First-principles data

When a neutral zinc monovacancy (V_Zn) in Al2Pt5Zn [Cmmm] (32-atom cell, from the pure elements) is calculated with PET-OMAD-S (machine-learned potential), the formation energy E_f is 1.75 eV.

When a neutral manganese-on-iridium antisite defect (Mn_Ir) in Ir3Mn [Pm-3m] (32-atom cell, Ir-rich) is calculated with PBEsol (remark: doubtful), the formation energy E_f is 0.31 eV.

We ran r2SCAN on a neutral tungsten-on-molybdenum antisite defect (W_Mo) (next to 6 Mo and 2 W) in Mo8W [I4/mmm] (27-atom cell, W-rich) and found that its formation energy E_f is 0.01 eV.

When the neutral hydrogen interstitial (H_i) in GeHfO4 [I41/amd] (36-atom cell, from the pure elements) is calculated with TM (remark: doubtful: it includes the strain energy of another functional's geometry), the formation energy E_f is 2.13 eV.